Calculated properties

When TiFe₂In (P4/mmm) is calculated with r²SCAN (remark: doubtful), the density is 7.419 g/cm3, the nearest-neighbor distance averaged over all atoms is 2.633 Å, the cell length a is 3.205 Å, the lattice constant c is 5.980 Å and the average distance from the In site to its 14 nearest neighbors is 2.968 Å.
We ran GGA-PBEsol on Ru₅Cu₂Ni (R-3m) and found that its calculated band gap is 0.0 eV.
We ran SCAN on HfInSe2 (R-3m) (remark: doubtful: it includes the strain energy of another functional's geometry) and found that its enthalpy of formation is -1.0 eV atom⁻¹.
We ran r2SCAN+rVV10 on Mn₃Pt₅ (P4/mmm) (remark: not the ground state) and found that its DOS near EF (about ±0.2 eV) is 0.483 states/eV per atom, its spin polarization around the Fermi energy is 22.49 % and its largest local magnetic moment (spin contribution) is 4.104 Bohr magnetons.
We ran r²SCAN on BaMg₂Ni₃ (P4/mmm) and found that its density is 5.724 g/cm3, its nearest-neighbor distance averaged over all atoms is 2.698 Å, its cell length a is 3.283 Å, its lattice constant c is 9.743 Å and its average distance from the Ni site to its first coordination shell is 2.642 Å.
When RbTe (Pbam) is calculated with r²SCAN, the directionally averaged hole effective mass (harmonic mean) is 0.651 m_0.
We ran r2SCAN+D3(BJ) on H₈N₂ClF (F-43m) and found that its calculated minimum direct energy gap is 5.945 eV.
We ran rev-vdW-DF2 on HfNbS3Te (P3m1) (+1.5% uniaxial strain along [1-100]) and found that its volume is 22 Å³ per atom.
We ran WC on Sr₂HfTiSe₆ (P4mm) (at 1 GPa) and found that its DOS near EF (about ±0.2 eV) is 0.189 states/eV per atom.
We ran r²SCAN on PbCdS₂ (R-3m) (at 1.5 GPa) and found that its cell length a is 4.011 Å, its lattice constant c is 19.69 Å, its density is 6.970 g/cm3, its nearest-neighbor distance averaged over all atoms is 2.792 Å and its average distance from the Cd site to its 6 nearest neighbors is 2.743 Å.
We ran HSE06 on MgCd2Zn2O5 (I-4m2) (+0.8% biaxial strain in the (001) plane) and found that its calculated minimum direct energy gap is 1.947 eV and its median optical transition energy is 8.544 eV.
When Rh₆Pt (C2/m) is calculated with r²SCAN, the Debye temperature (elastic) is 458.7 K.